First-principles data

Al3NiPt4 in I4/mmm; HSE06 (remark: doubtful: the cell and its end members may not have kept one structure); excess enthalpy over a mechanical mixture of P4/mmm NiPt and P4/mmm AlPt -67.90 meV/atom